Simulation summary

r2SCAN+rVV10 run on In3Sb2 in P-3m1 finished: Vzz at the Sb nucleus = -5.27 ×10²¹ V/m², EFG asymmetry (Sb) = 0.00, unsigned quadrupole coupling constant (QCC) of Sb = 69.1 MHz, position of the highest-frequency peak in the antimony NQR spectrum = 20.7 MHz
r²SCAN run on Y3ZrZn2 in P4/mmm finished: Vzz at the Zr nucleus = 2.39 ×10²¹ V/m², EFG asymmetry (Zr) = 0.00, unsigned quadrupole coupling constant (QCC) of Zr = 10.2 MHz, position of the highest-frequency peak in the zirconium NQR spectrum = 3.05 MHz, Vzz at the Zn nucleus = -0.94 ×10²¹ V/m², EFG asymmetry (Zn) = 0.00